the interface between crystalline TaYN2 and a-Al2O3, with 4.5 O/nm² at the interface was studied in DFT-r2SCAN (remark: a learned potential made the glass; this method failed its lab check), where its metal gate effective work function equals 3.841 eV.

Within DFT-r2SCAN, the interface between crystalline IrOs and a-ZrO2, with 2 O/nm² at the interface (remark: a learned potential made the glass; this method failed its lab check) is found to have a metal gate effective work function of 5.035 eV.

Within DFT-r2SCAN, the interface between crystalline NbAlC2 and a-ZrO2 (remark: a learned potential made the glass; this method failed its lab check) is found to have a metal gate effective work function of 3.622 eV.

the interface between Hf3Zr and a-ZrO2 was studied in DFT-r2SCAN (remark: a learned potential made the glass; this method failed a lab check: effective work function on HfO₂), where its metal gate effective work function equals 3.704 eV.

the interface between crystalline Zr3HfN4 and a-ZrO2, with 2 O/nm² at the interface was studied in DFT-r2SCAN (remark: a learned potential made the glass; this method failed its lab check), where its metal gate effective work function equals 3.599 eV.

crystalline Mo3HfC4 on amorphous ZrO2 with 2 O/nm² between them was studied in DFT-r2SCAN (remark: a learned potential made the glass; this method failed its lab check), where its metal gate effective work function equals 3.869 eV.

Within DFT-r2SCAN, the interface between Ni3Ru and a-SiO2 (remark: a learned potential made the glass) is found to have a metal gate effective work function of 4.334 eV, a vacuum WF of the gate electrode with the dielectric removed of 4.470 eV and an unrelaxed W_sep of 0.985 J/m^2.

Within DFT-r2SCAN, crystalline MoNbN2 on amorphous ZrO2 with 7 O/nm² between them (remark: a learned potential made the glass; this method failed its lab check) is found to have a metal gate effective work function of 5.091 eV.

the interface between crystalline TiZrN2 and a-HfSiO4, with 2 O/nm² at the interface was studied in DFT-r2SCAN (remark: a learned potential made the glass; this method failed its lab check), where its metal gate effective work function equals 4.403 eV.

the interface between Pt3Ta and a-SiO2 was studied in DFT-r2SCAN (remark: a learned potential made the glass), where its metal gate effective work function equals 4.768 eV, its vacuum WF of the gate electrode with the dielectric removed equals 4.919 eV and its unrelaxed W_sep equals 0.660 J/m^2.

the interface between crystalline Cr3Pt and a-HfO2 was studied in DFT-r2SCAN (remark: a learned potential made the glass; this method failed its lab check), where its metal gate effective work function equals 4.239 eV.

largely disordered Au3Zr on amorphous Al2O3 was studied in DFT-r2SCAN (remark: a learned potential made the glass; this method failed its lab check), where its metal gate effective work function equals 3.998 eV.